According to SOGGA, HfN in P-62m (+3% biaxial strain in the (0001) plane) has an electronic DOS in a window of about ±0.2 eV centered on the Fermi energy of 0.629 states/eV per atom, an E_strained − E_unstrained of 32.36 meV per atom and a ⟨σ∥⟩ (tension positive) of 13.81 GPa.
At the rev-vdW-DF2 level, SnS₂ in R-3m (+1% biaxial strain in the (10-10) plane) shows an effective mass of electrons of 0.46 m0.
At the rev-vdW-DF2 level, Ti2Cl3Br3 in Amm2 (-1.5% biaxial strain in the (010) plane) shows a calculated VBM–CBM gap of 0.00 eV.
At the r²SCAN level, BaSrYTaO6 in I-4 shows a volume per atom of 14.6 Å^3/atom.
According to GW (G0W0@HSE06), Cu₂CdGeS₃Te in Cm has a calculated VBM–CBM gap of 1.22 eV.
At the optB86b-vdW level, Ca2LaInSi in I4mm (remark: doubtful: it includes the strain energy of another functional's geometry) shows a formation energy of -0.39 eV per atom.
According to PET-OMat-S (machine-learned potential), Hg2Be2SeTe3 in P3m1 has a bulk modulus of 43 GPa.
According to SevenNet-l3i5 (machine-learned potential), Si4Ge3Sn in Pmm2 (+1.5% biaxial strain in the (010) plane) has an E_strained − E_unstrained of 3.738 meV per atom and a ⟨σ∥⟩ (tension positive) of 1.690 GPa.